Simulation summary

* MgB2SiN4 [I-42m]: HISS calculated band-gap energy 5.11 eV
* MgZnSi [F-43m], in the MgZnGa lattice: PBEsol calculated band-gap energy 0.00 eV
* ZrHfS3Te [P3m1]: rSCAN calculated band-gap energy 0.00 eV
* HgZn3Se3Te [P3m1]: r²SCAN density ρ 6.154 g/cm³, avg. NN distance rNN 2.515 angstrom, cell length a 4.138 angstrom, c-axis length 13.85 angstrom, mean Hg-site bond distance (CN = 4) 2.729 angstrom